crystal; symmetry; theory; remark; effective mass of electrons [m_0]
AuCd2AlS4; I-42m; r2SCAN+rVV10+SOC; -; 0.17
Sr3CaCl8; Pm-3m, No. 221; TPSS; -; 0.56
K2CaH3F; Immm, No. 71; PBEsol+D4; -; 0.74
TlHIBr; Ima2, No. 46; DFT (r2SCAN); -; 0.32
Sr2HgO2Cl2; C2/m, No. 12; AM05; -; 0.56
gallium tantalate; Cmmm, No. 65; DFT (r2SCAN); -; 0.66
YCuSnSe2S; Cc; DFT-PBEsol; -; 0.47
ZnGePSb; Cc; GLLB-SC; -; 0.05
In3Al4P3As4; R3m, No. 160; DFT-PBEsol; -; 0.09
K2Ag2SeTe; P-6m2, No. 187; DFT (r2SCAN); doubtful: the gap is so narrow that the bands may be inverted; 0.10
CsTlPb2Cl6; R3, No. 146; TASK; -; 1.69
NaLi2Sb; R3m; LDA+SOC; -; 0.12